Computed values

Compound  Space group  System  Functional  Remark  Result
orthorhombic Y6Bi2SbO6  Fmmm  -  GGA-PBEsol  doubtful: it relaxed to a cell whose proportions differ from the given one's by over 8%  heat of formation -2.81 eV per atom
(110)-oriented tetragonal MgSc4Ag5 surface  P4/mmm  d_slab = 9.4 Å  HSE  -  density of states within about 0.2 eV of the Fermi energy 0.666 states/eV per atom